Computed values

| crystal | symmetry | case | method | remark | result |
|---|---|---|---|---|---|
| YAg3P2S8 | C2/c | - | r²SCAN+rVV10 | - | formation energy -0.68 eV atom⁻¹ |
| barium praseodymium ruthenium oxide (Ba$_{2}$PrRuO$_{6}$) | C2/m | (100) slab | band alignment (HSE06, as a correction to r²SCAN+rVV10) | from the mean of two faces 1.0 eV apart; about 0.9 eV more on a face of like energy | HSE06 limiting barrier height for carriers from InP -0.69 eV |
| Nb2InB | P63/mmc | - | DFT-r2SCAN | - | elongation of the Wulff polyhedron 1; Wulff shape flatness 1.04; area fraction of the dominant facet family in the Wulff shape 36.9 %; average surface energy of the equilibrium crystal shape 2.15 J m-2; 5 nm particle formation energy -0.189 eV atom⁻¹; equilibrium crystal shape (ECS) sphericity Ψ 0.93 |
| potassium copper arsenide (K$_{3}$Cu$_{3}$As$_{2}$) | R$\bar{3}$m | (0001) slab | the study of adsorption in HSE06+D4 (starting from r²SCAN's structures) | - | ΔE$_{ads}$(CO) at the HSE06-D4 level -0.28 eV |